DFT results

LiZr$_{4}$TiGe$_{4}$ [P4/m] / SevenNet-l3i5 (machine-learned potential) / shear modulus (Hill average) 50.76 GPa / Young's modulus (Hill average) 132.6 GPa / elastic constant C11 162.0 GPa / elastic constant C12 75.62 GPa / elastic constant C13 93.32 GPa / elastic constant C33 184.2 GPa
FePd$_{8}$ [I4/mmm] / SevenNet-l3i5 (machine-learned potential) / shear modulus (Hill average) 59.96 GPa / Young's modulus (Hill average) 159.5 GPa / elastic constant C11 254.3 GPa / elastic constant C12 70.94 GPa / elastic constant C13 138.6 GPa / elastic constant C33 204.5 GPa
CoSi2 [C2/m] / PET-OMat-S (machine-learned potential) / shear modulus (Hill average) 77.90 GPa / Young's modulus (Hill average) 199.3 GPa / Poisson's ratio (Hill average) 0.279 / longitudinal speed of sound in a polycrystal 7.117 km/s / transverse speed of sound in a polycrystal 3.940 km/s / elastic Debye temperature 560.2 K [observed: CoSi2 (Fm-3m): Young's modulus 160 GPa, Debye temperature 520 K (calorimetric, low-temperature specific heat)]
ZnTiCl$_{6}$ [Fm$\bar{3}$m] / vdW-DF / shear modulus (Hill average) 12.70 GPa / Young's modulus (Hill average) 33.97 GPa / elastic constant C11 52.02 GPa / elastic constant C12 26.04 GPa / elastic constant C44 12.52 GPa